ωB97M-V//ωB97X-D3(BJ) gives gaseous Ru(CO)4(PF3) (name: tetracarbonyl(trifluorophosphine)ruthenium) a change in the cation's energy on relaxing from the neutral's geometry of -1.01 eV.
ωB97M-V//ωB97X-D3(BJ) predicts that gaseous SiF(NHMe) (name: fluoro(methylamido)silicon) has a change in the cation's energy on relaxing from the neutral's geometry of -0.44 eV.
ωB97M-V//ωB97X-D3(BJ) predicts that gaseous ZrF2(NH2) (name: amidodifluorozirconium) has a change in the cation's energy on relaxing from the neutral's geometry of -0.20 eV and a change in the anion's energy on relaxing from the neutral's geometry of -0.03 eV.
ωB97M-V//ωB97X-D3(BJ) predicts that gaseous RuH2(PF3)4 (name: dihydridotetrakis(trifluorophosphine)ruthenium) has a change in the cation's energy on relaxing from the neutral's geometry of -1.40 eV.
ωB97M-V//ωB97X-D3(BJ) gives gaseous IrF2(NH2) (name: amidodifluoroiridium) a change in the cation's energy on relaxing from the neutral's geometry of -0.28 eV and a change in the anion's energy on relaxing from the neutral's geometry of -1.17 eV.
ωB97M-V//ωB97X-D3(BJ) gives gaseous Ni(CO)2(SMe2) (name: dicarbonyl(dimethyl sulfide)nickel) a change in the cation's energy on relaxing from the neutral's geometry of -0.62 eV.
ωB97M-V//ωB97X-D3(BJ) predicts that gaseous Ga(allyl)2 (name: bis(allyl)gallium) has a change in the cation's energy on relaxing from the neutral's geometry of -0.90 eV and a change in the anion's energy on relaxing from the neutral's geometry of -0.39 eV.
ωB97M-V//ωB97X-D3(BJ) predicts that gaseous SiF3(NHtBu) (name: (tert-butylamino)trifluorosilane) has a change in the cation's energy on relaxing from the neutral's geometry of -0.58 eV.